Within LAK on r2SCAN geometries, the monoclinic β polymorph of Ga2O3 (C2/m) with Ga-site Mn doping (site fraction 4.17%, dopant density 1.6×10²¹/cm³) (periodically repeated neutral dopants, site with 6 O neighbors and point symmetry m, r2SCAN lattice constants of the pristine host, no SOC) (remark: not checked against measurements; another form is close in energy, and other methods may prefer it) is found to have a computed mean energy of the lowest majority-channel Mn d in-gap level relative to the valence band top of 1.74 eV, a computed bottom of the lowest majority-spin Mn d level in the gap (above the valence band edge) of 1.68 eV, a computed maximum energy of the lowest majority-spin Mn d band in the gap relative to the valence band maximum of 1.81 eV, a fractional occupation of the lowest majority-channel Mn d level in the gap of 100 % and a share on Mn of the lowest majority-spin Mn d level in the gap of 59 %.